Calculated properties

When a neutral As vacancy in Al3PAsSb [P3m1] (24-atom cell) is calculated with DFT-PBEsol, the calculated gap between filled and empty levels is 0.000 eV.
We ran DFT (LDA) on a neutral phosphorus antisite on the aluminum site (next to 3 As and 1 P) in trigonal Al3PAs2 [P3m1] (under +1.2% of biaxial strain in the (0001) plane ({111} on the underlying cubic axes), 24-atom cell) and found that its calculated gap between filled and empty levels is 0.000 eV.
We ran PBE+D3(BJ) on silicon substituting for phosphorus in rhombohedral CdSnPSb [R3m] (1 in 7) and found that its calculated gap between filled and empty levels is 0.000 eV.
We ran DFT-PBEsol on rhombohedral AlIn3SbAs3 [R3m] and found that its calculated gap between filled and empty levels is 0.059 eV.